Computed values

[r²SCAN+rVV10] NiAgS4 in P2/c: near-Fermi-level density of states (DOS, window half-width ≈ 0.4 eV) = 0.559 states/eV per atom
[DFT-LDA] C11b MoGe2, Cd atom occupying a Ge lattice site, 10% Cd-doped: near-Fermi-level density of states (DOS, window half-width ≈ 0.4 eV) = 0.395 states/eV per atom
[GGA-PBEsol] (100)-oriented CaMgSi2P4 surface in I-4, 6.3 Å thick film: E_vac − E_VBM = 5.4 eV
[PET-OMat-S (machine-learned potential)] Y4Cu2ZnGa in R-3m, Pb atom occupying a Ga lattice site, substituted fraction x = 1/4: substitution energy E_sub = 0.4 eV